Simulation summary

crystal & symmetry & system & theory & displacement d_max of the most displaced host atom [Å] \\
\hline
hexagonal close-packed titanium & - & Ti_i (q = 0), 36-site supercell & DFT (PBE) & 0.380 \\
HfTiN2 & P-6m2, hexagonal & N_i (q = 0), 36-site supercell & DFT (PBEsol) & 0.646 \\
BaSrNb2O6 & Cmmm, orthorhombic & H_i (q = 0), 30-site supercell & DFT (PBEsol) & 0.525 \\
wurtzite cadmium oxide & P6_3mc, hexagonal & Cu_i (q = 0), 36-site supercell & r2SCAN meta-GGA & 1.088 \\
MgH4O2Cl2 & C2/m, monoclinic & Li_i (q = 0), 36-site supercell & DFT (PBE) & 1.167 \\
CdIn2O4 & Imma & neutral O interstitial, 28-atom cell & DFT (PBEsol) & 0.744 \\
SnSi7C8 & F-43m, cubic & H_i (q = 0), 32-site supercell & DFT-LDA & 0.203 \\
SnSi4C5 & P3m1 & neutral Li interstitial, 30-atom cell & DFT (PBE) & 0.080 \\
Si5C3Ge2 & Cm, monoclinic & Ge_Si (q = 0) (site 3 of 3), 30-site supercell & DFT (PBEsol) & 0.082 \\
gallium nitride (GaN) & - & N_i (q = 0), 36-site supercell & DFT (PBEsol) & 0.762 \\
InGaO3 & Cm, monoclinic & Cu_i (q = 0), 30-site supercell & DFT (PBEsol) & 1.736 \\
In2AlGaO6 & Cm, monoclinic & V_O (q = 0) (site 4 of 6), 30-site supercell & DFT (PBEsol) & 0.303 \\
W2S3Se & P3m1 & neutral F interstitial, 24-atom cell & rev-vdW-DF2 & 0.491 \\
C15 TaV2 & Fd-3m & neutral N interstitial, 24-atom cell & r2SCAN meta-GGA & 0.488 \\
HfZrTi2O8 & I-4 & neutral O vacancy (site 2 of 2), 24-atom cell & DFT (PBEsol) & 0.239 \\
Pb2SnSe3 & P2/m, monoclinic & H_i (q = 0), 24-site supercell & DFT (PBEsol) & 0.322 \\
CoNiB2 & Amm2, orthorhombic & C_i (q = 0), 24-site supercell & DFT (PBEsol) & 0.291 \\
Al4PAs3 & Amm2 & neutral P interstitial, 64-atom cell & r2SCAN meta-GGA & 1.085 \\
Na2AuSn & F-43m, cubic & O_i (q = 0), 32-site supercell & DFT (PBEsol) & 0.584 \\
hexagonal zinc telluride & P6_3mc, hexagonal & Zn_i (q = 0), 36-site supercell & DFT (PBE) & 0.070 \\
2H-copper indium oxide & P6_3/mmc, hexagonal & Cu_i (q = 0), 32-site supercell & DFT (PBEsol) & 0.327 \\
ZrTi4N5 & R-3m, rhombohedral & B_i (q = 0), 40-site supercell & DFT (PBEsol) & 0.449 \\
GeSi3O8 & Cmmm, orthorhombic & F_i (q = 0), 24-site supercell & DFT (PBE) & 0.780 \\
GaSc3N4 & P-43m, cubic & F_i (q = 0), 32-site supercell & DFT (PBEsol) & 0.241 \\
HfZr2N3 & P-3m1, trigonal & N_i (q = 0), 24-site supercell & DFT (PBEsol) & 0.303 \\
MgCu2 Laves phase & - & O_i (q = 0), 24-site supercell & r2SCAN meta-GGA & 0.207 \\
HfZr3O8 & Amm2, orthorhombic & V_O (q = 0) (site 6 of 6), 24-site supercell & r2SCAN meta-GGA & 0.079 \\
antimony telluride (Sb2Te3) & R-3m, rhombohedral & Cu_i (q = 0), 35-site supercell & PBE+D3(BJ) & 0.156 \\
ScBi2AlO6 & R3, rhombohedral & Li_i (q = 0), 40-site supercell & DFT (PBEsol) & 0.449 \\
Ca2SnPCl3 & P4/mmm, tetragonal & Cu_i (q = 0), 28-site supercell & DFT (PBE) & 0.381 \\
2H-silver & - & Ag_i (q = 0), 36-atom supercell at -0.75% (0001) epitaxial strain & DFT (PBE) & 0.938 \\
zinc metavanadate (ZnV2O6) & C2, monoclinic & H_i (q = 0), 36-site supercell & DFT (PBE) & 1.114 \\